First-principles data

At the GGA-PBEsol level, hexagonal La2O2S (P-3m1, trigonal) (under uniaxial strain of +2.4% in the [0001] direction) shows a hole eff. mass (directional harmonic avg.) of 1.363 m0, a strain energy of 4.141 meV/atom and a longitudinal stress in uniaxial tension (+) or compression (−) of 2.993 GPa. According to LDA, Br4 C1 Mg4 (I4/mmm, tetragonal) has an electron band mass of 0.12 m0. At the GGA-PBEsol level, Mn1 Pd1 Rh1 Sn1 (F-43m, cubic) (at 15 gigapascals) shows an electronic DOS in a window of about ±0.2 eV centered on the Fermi energy of 0.616 states/eV per atom, a Fermi-surface average of vF of 4.739 10⁵ m/s, a spin polarisation near the Fermi level of -23.35 % and a maximum site-projected spin moment of 3.642 μB. According to GGA-PBEsol, C1 N1 Ti1 V1 (P4/mmm, tetragonal) has a heat of formation of -1.12 eV/atom. At the r²SCAN+D3(BJ) level, 6H-SiC (P63mc) (+3% uniaxial strain along [0001]) shows a calculated bandgap of 2.24 eV. When unstrained SiC (6H, P63mc) is measured, the band gap is 3.0 eV (300 K). According to PW91, F4 K1 Na1 Ni1 (Fmm2, orthorhombic) has a magnetic moment of 0.00 Bohr magnetons per atom. At the RPBE level, Co4 Hf1 Si4 Zr1 (Cmmm, orthorhombic) shows an electronic DOS in a window of about ±0.2 eV centered on the Fermi energy of 0.565 states/eV per atom. At the LDA level, sphalerite ZnTe ((001) plane strained biaxially by +2.4%) shows an electron band mass of 0.08 m0. When unstrained ZnTe (cubic (Td), F-43m) is measured, the electron mass is 0.12 m_e (single crystal). At the GGA-PBE level, Sn2GeSiO8 (Pmmm) (+0.8% uniaxial strain along [100]) shows an electron band mass of 0.19 m0. According to SevenNet-0 (machine-learned potential), B1 F2 Na1 O3 Zn2 (R-3c, rhombohedral) (at 5 gigapascals) has an enthalpy with the R32 phase taken as zero of -0.010 meV/atom. At the PET-OMat-S (machine-learned potential) level, Mn3Co3Ni2N2 (Pmmm) (remark: without LO-TO splitting) shows a highest optical phonon frequency at Γ of 687 cm^-1. According to GGA-PBEsol, 4H-ZnS (P6_3mc, hexagonal) (+1.6% (10-10) biaxial strain, out-of-plane dimension fixed) has an electron band mass of 0.16 m0. When unstrained ZnS (hexagonal (C6v)) is measured, the electron mass is 0.28 m_e (single crystal).